Simulation summary

| formula | symmetry | system | functional | remark | result |
|---|---|---|---|---|---|
| bare a-HfO2 | - | surface O atom (bonded to H and 2 Hf; 0.5 Å below the adsorbate-free surface's top heavy atom) beside reacted EtSH (split into C2H5S (on Hf) and H (on O)), θ = 0.84 nm⁻² | r2SCAN on r2SCAN+rVV10 geometries | one small patch, and a learned potential made the glass; other products may be lower | Bader charge of O (ground state) -1.35 e; Bader charge of O (with the core hole, counting its charge) -0.82 e |
| hexagonal La2O3 | - | substitutional germanium impurity at the lanthanum site complexed with a substitutional yttrium impurity at the lanthanum site, charge +1, atom: O with 1 Ge at 1.81 Å, 1 Y at 2.28 Å and 2 La at 2.48 to 2.49 Å, 1.8 Å from the defect | r2SCAN | - | Bader charge of O (ground state) -1.40 e; change in the Bader charge of O (from the perfect crystal) -0.03 e |
| α-Al2O3 | - | substitutional hafnium impurity at the aluminum site complexed with a vacancy on the oxygen sublattice, charge state +1 | r2SCAN | the vacancy's electrons may be shared out unevenly | Bader charge of O (one atom 2.7 Å from the defect's centre) -1.69 e; Bader charge of O (mean over 2 atoms 2.8 Å from the defect's centre) -1.68 e; Bader charge of O (one atom 2.9 Å from the defect's centre) -1.67 e; Bader charge of O (one atom 3.0 Å from the defect's centre, the lower in value of 2 sorts there) -1.68 e; Bader charge of O (one atom 3.0 Å from the defect's centre, the higher in value of 2 sorts there) -1.60 e; Bader charge of O (one atom 3.2 Å from the defect's centre) -1.70 e |
| hydroxylated anatase TiO2(001) slab with 4.7 terminally bound OH per nm² of surface | - | surface O atom (bonded to O and 2 Ti; 1.5 Å below the adsorbate-free surface's top heavy atom) beside reacted XeF2 (split into Xe (with no bond to the surface) and 2 × F (on Ti)), θ = 0.78 nm⁻² | r2SCAN on r2SCAN+rVV10 geometries | the real surface's full reconstruction is left out; other products may be lower | Bader charge of O (ground state) -0.56 e; Bader charge of O (with the core hole, counting its charge) -0.34 e |
| amorphous Ta2O5 with 4.7 OH per nm² | - | surface O atom (bonded to H and Ta, and to Al of the adsorbate; 2.3 Å below the adsorbate-free surface's top heavy atom) beside the adsorbed product of the step O-H* + O-AlEt2* → (O)2AlEt* + C2H6 (earlier: AlEt3 monomer binds at O-H and loses Et as C2H6), coverage 0.79 per nm² | r2SCAN on r2SCAN+rVV10 geometries | one small patch, and a learned potential made the glass; the surface is metastable, as it has a lower form; the product may have lower forms | Bader charge of O (ground state) -1.46 e; Bader charge of O (with the core hole, counting its charge) -1.01 e |
| alpha-quartz GeO2 | - | substitutional aluminum impurity at the germanium site complexed with hydrogen in an interstitial position, charge 0, atom: O with 1 Ge at 1.71 Å and 1 Al at 1.73 Å, 1.7 Å from the defect | r2SCAN | - | Bader charge of O (ground state) -1.41 e; change in the Bader charge of O (from the perfect crystal) -0.15 e |
| OH-terminated α-cristobalite SiO2(101) bearing 4.9 single Si–OH groups per square nanometer | - | surface O atom (bonded to H and Si, and to Ga of the adsorbate; donating an H bond to O; 0.1 Å below the adsorbate-free surface's top heavy atom) beside the adsorbed product of the step O-GaCl2* + H → O-GaCl* + HCl (earlier: GaCl3 monomer binds at O-H and loses Cl as HCl), θ = 0.61 nm⁻² | r2SCAN on r2SCAN+rVV10 geometries | the product may have lower forms | Bader charge of O (ground state) -1.45 e; Bader charge of O (with the core hole, counting its charge) -1.04 e |
| monoclinic ZrO2 | P21/c | Hf on Zr's site next to interstitial F, charge -1 | r2SCAN | - | Bader charge of O (mean over 2 atoms 1.5 Å from the defect's centre) -1.29 e; Bader charge of Zr (one atom 2.4 Å from the defect's centre) 2.67 e; Bader charge of O (one atom 2.5 Å from the defect's centre, the lower in value of 2 sorts there) -1.36 e; Bader charge of O (one atom 2.5 Å from the defect's centre, the higher in value of 2 sorts there) -1.30 e; Bader charge of Zr (one atom 2.6 Å from the defect's centre) 2.68 e; Bader charge of O (one atom 2.8 Å from the defect's centre) -1.34 e |
| Ge(100)-(2×1) with every dimer capped by one OH and one H, the OH groups aligned on one side of the row | - | surface O atom (bonded to Ge, and to Sn of the adsorbate; level with the adsorbate-free surface's top heavy atom) beside the adsorbed product of the step O-H* + Sn(NMe2)4 → O-Sn(NMe2)3* + HNMe2, θ = 0.78 nm⁻² | r2SCAN on r2SCAN+rVV10 geometries | the product may have lower forms | Bader charge of O (ground state) -1.25 e; Bader charge of O (with the core hole, counting its charge) -0.77 e |